DFT results

## zinc-blende GaAs in F-43m, Ir on Ga's site, charge 0, spin 1, about Cs symmetry, nucleus: Ga with 4 As at 2.45 to 2.46 Å, 4.01 Å from the atom with the most spin, mean of 2 alike
HSE06 results
remark: the ground state is unsure; the isotropic part lacks core polarization
⁶⁹Ga isotropic hyperfine coupling: 48.7 MHz
axial hyperfine coupling constant b of ⁶⁹Ga (with A∥ = a + 2b): 2.94 MHz